Calculated properties

formula	space group	case	method	remark	result
orthorhombic YNiCu (100)	Pmma, No. 51	10.0 Å film	HSE	-	theoretical band gap 0.00 eV
TaPtS2Se2	P3m1	neutral Se vacancy (next to 3 Pt), 24-atom cell, from the pure elements	DFT-LDA	doubtful: it includes the strain energy of another functional's geometry	formation energy 1.79 eV